Hf4CN3 (Pm-3m) by HSE06 => density of states within about 0.2 eV of the Fermi level 0.211 states/eV per atom
TaBrCl (P3m1, trigonal) by r2SCAN+D3(BJ) => density of states within about 0.2 eV of the Fermi level 0.377 states/eV per atom, mean Fermi velocity 5.838 10⁵ m/s
PtPbBiO6 (P312), +2.4% biaxial strain in the (0001) plane, other dimensions held by r2SCAN+rVV10 => density of states within about 0.2 eV of the Fermi level 0.379 states/eV per atom
NiCuAg3 (Cm, monoclinic) by r2SCAN => density of states within about 0.2 eV of the Fermi level 0.416 states/eV per atom
η-AuSn4 (Ccce, orthorhombic) by AM05 => density of states within about 0.2 eV of the Fermi level 0.444 states/eV per atom
Ta2Pb (I4/mmm), -2.4% biaxial strain in the (110) plane by M06-SX => density of states within about 0.2 eV of the Fermi level 0.240 states/eV per atom, mean Fermi velocity 7.673 10⁵ m/s
Ta4SiC2As (P-6m2) by rev-vdW-DF2 => density of states within about 0.2 eV of the Fermi level 0.271 states/eV per atom
orthorhombic NiGe (Pnma), -3% uniaxial strain along [010] by LDA => density of states within about 0.2 eV of the Fermi level 0.329 states/eV per atom
Sc2GaC (R3m, rhombohedral), using the Ti2GaC cell parameters by r2SCAN => density of states within about 0.2 eV of the Fermi level 0.530 states/eV per atom, mean Fermi velocity 3.594 10⁵ m/s, Drude plasma energy (mean over directions) 4.282 eV, Drude plasma energy (in the basal plane) 4.903 eV, Drude plasma energy (along c) 2.634 eV, resistivity times mean free path, ρλ (mean over directions) 13.91 10⁻¹⁶ Ω m²
AuLiCu2 (P4/mmm) by OFR2 => density of states within about 0.2 eV of the Fermi level 0.280 states/eV per atom, mean Fermi velocity 8.168 10⁵ m/s
Nb3TiC2Sn2 (P3m1, trigonal) by r2SCAN (remark: doubtful: the average over energy may be far from the value at the Fermi level itself, and can even change the other way) => density of states within about 0.2 eV of the Fermi level 0.459 states/eV per atom
La2Au (P-3m1) by HSE06 => density of states within about 0.2 eV of the Fermi level 0.904 states/eV per atom, shear modulus (Hill average) 9.19 GPa, Young's modulus (Hill average) 24.46 GPa, elastic constant C11 34.90 GPa, elastic constant C12 9.98 GPa, elastic constant C13 19.03 GPa
Ca3Li2Al (P4/mmm, tetragonal) by HSE06 => density of states within about 0.2 eV of the Fermi level 0.569 states/eV per atom
β-MgAgSb by PBEsol => density of states within about 0.2 eV of the Fermi level 0.143 states/eV per atom
W4C3 (Cmmm) by vdW-DF-cx => density of states within about 0.2 eV of the Fermi level 0.362 states/eV per atom
Sc5Co4Ni (P4/mmm, tetragonal), under uniaxial strain of +0.8% in the [100] direction by HISS => density of states within about 0.2 eV of the Fermi level 0.313 states/eV per atom, spin polarisation near the Fermi level 18.85 %, largest spin moment on one atom 1.576 μB, energy relative to the unstrained cell 0.553 meV/atom, uniaxial stress, positive in tension 1.218 GPa
Nb3Mo (Immm, orthorhombic) by LDA => density of states within about 0.2 eV of the Fermi level 0.974 states/eV per atom, mean Fermi velocity 4.746 10⁵ m/s
Rh5Ni (P4/mmm), +1% uniaxial strain along [001] by HSE06 => density of states within about 0.2 eV of the Fermi level 0.847 states/eV per atom, energy relative to the unstrained cell 1.225 meV/atom, uniaxial stress, positive in tension 2.848 GPa
Hf2ZrAg (P4/mmm), on the lattice of Hf2NbAg by HSE06 => density of states within about 0.2 eV of the Fermi level 0.921 states/eV per atom, mean Fermi velocity 3.791 10⁵ m/s
Ni5Pb (R32, rhombohedral) by AM05 => density of states within about 0.2 eV of the Fermi level 1.380 states/eV per atom, spin polarisation near the Fermi level -23.83 %, largest spin moment on one atom 0.171 μB
Hf3Zr (Pm-3m, cubic) by rev-vdW-DF2 => density of states within about 0.2 eV of the Fermi level 1.431 states/eV per atom, mean Fermi velocity 4.085 10⁵ m/s
Ti2AlC (R-3m, rhombohedral) by r2SCAN+rVV10 => density of states within about 0.2 eV of the Fermi level 0.326 states/eV per atom, mean Fermi velocity 4.354 10⁵ m/s
TaNb2MoP4 (P3m1), on the lattice of TaW2MoP4 by optB86b-vdW => density of states within about 0.2 eV of the Fermi level 0.321 states/eV per atom
Hf2V3Co (R-3m, rhombohedral), under uniaxial strain of +1% in the [11-20] direction by PBEsol => density of states within about 0.2 eV of the Fermi level 0.815 states/eV per atom, energy relative to the unstrained cell 0.699 meV/atom, uniaxial stress, positive in tension 1.547 GPa
BaAuSn (P63/mmc, hexagonal) by WC (remark: doubtful: it relaxed to a cell whose proportions differ from the given one's by over 8%) => density of states within about 0.2 eV of the Fermi level 1.177 states/eV per atom
PtNiCuAl3 (P4mm, tetragonal) by HSE06 => density of states within about 0.2 eV of the Fermi level 0.201 states/eV per atom
TiMoCu2 (Imm2, orthorhombic), using the TiMoAl2 cell parameters by r2SCAN => density of states within about 0.2 eV of the Fermi level 1.190 states/eV per atom, mean Fermi velocity 1.768 10⁵ m/s, Drude plasma energy (mean over directions) 2.843 eV, resistivity times mean free path, ρλ (mean over directions) 12.47 10⁻¹⁶ Ω m²
SrZn2Bi2 (P-3m1, trigonal) by LDA => density of states within about 0.2 eV of the Fermi level 0.075 states/eV per atom
Sn2GePb5 (Pm) by HSE06 => density of states within about 0.2 eV of the Fermi level 0.137 states/eV per atom
Ru2InSn (P4/mmm, tetragonal) by PBEsol => density of states within about 0.2 eV of the Fermi level 0.508 states/eV per atom, shear modulus (Hill average) 90.54 GPa, Young's modulus (Hill average) 234.6 GPa, elastic constant C11 316.1 GPa, elastic constant C12 123.4 GPa, elastic constant C13 134.5 GPa
Cu2Ga2Sn (P-3m1, trigonal) by r2SCAN+rVV10 => density of states within about 0.2 eV of the Fermi level 0.326 states/eV per atom
NbSe2 (P63/mmc, hexagonal), using the CuSe2 cell parameters by r2SCAN+SOC => density of states within about 0.2 eV of the Fermi level 0.922 states/eV per atom